DFT results

a-Al$_{0.5}$Si$_{0.5}$N$_{1.17}$/1L molybdenum ditelluride
functional: dielectric-dependent PBE0
remark: a learned potential made the glass; this method failed its lab check
calculated insulator gap: 4.263 eV

chromium monoboride (010) on an aluminum antimonide (100) substrate
functional: r2SCAN+rVV10
remark: this method failed a lab check: work of separation
work of separation: 2.97 J/m²

Si-for-Ga substitution at the Au/GaAs interface, Au(001) on GaAs(001), 1.56×10¹⁴ per cm²
functional: DFT-HSE06
remark: a lone dopant may differ; an idealized interface; the same calculation in r2SCAN failed its lab check on Si and Ge
energy relative to the main interface site (in place of Ga, in the interior of GaAs): 1.12 eV
energy relative to the main interface site (in place of Ga, in the third atomic layer of GaAs): 0.28 eV
energy relative to the main interface site (in place of Ga, in the first atomic layer of GaAs): 0.00 eV

GeO$_{2}$/Ge(111) heterojunction with Sb replacing an interfacial Ge atom, 1.79×10¹⁴ per cm²
functional: DFT-r2SCAN
remark: another sort of site lies lower; includes band bending; an idealized interface; this method failed its lab check
potential step from the dopant (rise of GeO2's bands against Ge's): -0.46 eV

LaIr$_{5}$/N-terminated diamond(001) stack
functional: r2SCAN with HSE06 band edges
remark: this method failed its lab check
electron barrier: 3.33 eV
hole barrier: 1.96 eV

dysprosium oxide (110) on a magnesium oxide (100) substrate
functional: r2SCAN+rVV10
work of separation: 0.97 J/m²
shortest distance across: 2.10 Å
interface dipole: -0.32 eV

junction between HgCdSe (62.5% Hg) and Hg$_{0.1875}$Zn$_{0.8125}$S$_{0.0625}$Te$_{0.9375}$ (substrate: Zn$_{0.1875}$Cd$_{0.8125}$Se(001))
functional: HSE06 + SOC
electron barrier from the first layer into the second: 1.560 eV
hole barrier from the first layer into the second: -0.418 eV
calculated first layer's gap: 0.265 eV
calculated second layer's gap: 1.407 eV

P42/mmc PtS(101) on F-43m GaN(110)
functional: r2SCAN+rVV10
work of separation: 1.13 J/m²
shortest distance across: 1.73 Å
interface dipole: 0.33 eV

NbGa3 on GaN(10-10)
functional: r2SCAN with HSE06 band edges
remark: this method failed its lab check
electron barrier: 0.71 eV
hole barrier: 2.44 eV

R-3m Cs2O(0001) on P-1 In4Sn3O12(001)
functional: r2SCAN+rVV10
work of separation: 0.57 J/m²
shortest distance across: 2.98 Å
interface dipole: -3.02 eV

amorphous HfO2 on GaSb
functional: dielectric-dependent PBE0
remark: a learned potential made the glass; this method failed its lab check
calculated insulator gap: 6.232 eV

PbHfO3/SrHf0.75Sn0.25O3 on SrHf0.75Sn0.25O3(001)
functional: a dielectric-dependent hybrid + SOC
remark: this method failed a lab check: barrier for electrons
electron barrier from the first layer into the second: 1.738 eV

junction between AlAsP (43.75% P) and AlGaAs (56.25% Al) (substrate: GaAs(001))
functional: HSE06 + SOC
electron barrier from the first layer into the second: 0.450 eV
hole barrier from the first layer into the second: -0.408 eV
calculated first layer's gap: 1.914 eV
calculated second layer's gap: 1.956 eV

Pt$_{2}$B(10$\bar{1}$0) on a copper gallium diselenide (103) substrate
functional: r2SCAN+rVV10
shortest distance across: 2.01 Å
interface dipole: 0.38 eV

I-42d AgGaTe2(103) on P63/mmc MoSe2(0001)
functional: r2SCAN+rVV10
work of separation: 0.23 J/m²
shortest distance across: 2.87 Å
interface dipole: 0.24 eV

hafnium dihydride/germanium(111) stack
functional: r2SCAN with HSE06 band edges
remark: this method failed its lab check
electron barrier: 0.55 eV
hole barrier: 0.10 eV

HfNi$_{2}$Ga/diamond(001) stack
functional: DFT-r2SCAN
interface energy: 3.89 J/m²

a-Nb$_{0.6}$Sc$_{0.4}$O$_{1.8}$N$_{0.2}$/indium arsenide
functional: r2SCAN with hybrid band edges
remark: a learned potential made the glass; this method failed its lab check
electron barrier: 2.136 eV
hole barrier: 2.397 eV

P-3m1 Ta2C(10-10) on I-42d ZnSnSb2(101)
functional: r2SCAN+rVV10
shortest distance across: 2.03 Å
interface dipole: -0.69 eV

calcium metaantimonate (10$\bar{1}$1) on a TlErS$_{2}$(0001) substrate
functional: r2SCAN+rVV10
work of separation: 0.28 J/m²
shortest distance across: 2.80 Å
interface dipole: 0.14 eV

Pbca HfO2(010) on P2/c InTaO4(010)
functional: r2SCAN+rVV10 with HSE06 band edges
valence offset (film less substrate): 0.48 eV
conduction offset (film less substrate): 1.13 eV

junction between β-(Al$_{0.375}$Ga$_{0.625}$)$_{2}$O$_{3}$ and β-Ga$_{2}$O$_{3}$ (substrate: β-Ga$_{2}$O$_{3}$($\bar{2}$01))
functional: a dielectric-dependent hybrid + SOC
remark: this method failed a lab check: barrier for holes
hole barrier from the first layer into the second: -0.087 eV

a-Hf$_{0.7}$Y$_{0.3}$O$_{1.13}$N$_{0.48}$/1L tungsten diselenide
functional: DFT-r2SCAN
remark: a learned potential made the glass; this method failed its lab check
insulator density: 8.188 g/cm³
insulator's optical permittivity: 4.922

a-Ge$_{0.8}$B$_{0.2}$O$_{1.9}$/4H-SiC
functional: r2SCAN with hybrid band edges
remark: a learned potential made the glass; this method failed a lab check: barrier for electrons
electron barrier: 0.392 eV

Fm-3m CoSi2(111) on Cmcm SnSe(111)
functional: r2SCAN+rVV10 with HSE06 band edges
remark: this method failed a lab check: a barrier's change between two metals on one substrate
electron barrier: 0.40 eV
hole barrier: 0.09 eV

largely disordered Ca$_{3}$Ir on an a-ZrO$_{2}$ substrate, with 7 O/nm² at the interface
functional: DFT-r2SCAN
remark: a learned potential made the glass
work function of the parted electrode: 3.007 eV

barium(110) bonded to B-terminated scandium diboride (11$\bar{2}$1) (aluminium diboride structure)
functional: r2SCAN+rVV10
work of separation: 2.39 J/m²
work of adhesion (at most twice the metal's surface energy): 0.80 J/m²
contact angle: 0 degrees
spacing: 1.86 Å

IrPt on amorphous Al2O3
functional: DFT-r2SCAN
remark: a learned potential made the glass; this method failed a lab check: effective work function on HfO₂
effective work function: 5.262 eV

hafnium disilicide/aluminum phosphide (110) stack
functional: r2SCAN with HSE06 band edges
remark: this method failed a lab check: a barrier's change between two contacts on one III–V crystal; this method failed a lab check: a barrier's change between two nitrides or other such compounds on Si or Ge
electron barrier: 0.58 eV
hole barrier: 1.68 eV

LaCuO$_{3}$(10$\bar{1}$4) on an YNiSb(110) substrate
functional: r2SCAN+rVV10
remark: this method failed a lab check: work of separation
work of separation: 3.55 J/m²

P4/nmm CaHCl(001) on P21/c Sr2B2O5(001)
functional: r2SCAN+rVV10 with HSE06 band edges
valence offset (film less substrate): -0.72 eV
conduction offset (film less substrate): -1.97 eV

interstitial H at the NiSi(001)/Si(001) interface, 1.12×10¹⁴ per cm²
functional: DFT-HSE06
remark: an idealized interface; the same calculation in r2SCAN failed its lab check
electron barrier: 0.89 eV
hole barrier: 0.26 eV